Within DFT-r2SCAN, a neutral In-site vacancy (V_In) (site 4 of 5) in In₅Ga₂P₅As₂ (space group Imm2) (supercell of 28 atoms) is found to have a mean outward displacement of first-shell atoms from the defect site of -0.124 angstrom and a largest displacement of a host atom of 0.163 angstrom.